First-principles data

PtLi<sub>2</sub>Na<sub>2</sub>O<sub>4</sub> in Cm, #8 / OFR2 (remark: doubtful: it includes the strain energy of another functional's geometry) / E<sub>mix</sub> (ref. Li<sub>4</sub>PtO<sub>4</sub> and Na<sub>4</sub>PtO<sub>4</sub>, both I4/m) 47.15 meV/atom